First-principles data

Sr4PBiS [I4mm] (at 3 GPa) was studied in HSEsol, where its computed E$_g$ (direct) equals 1.185 eV.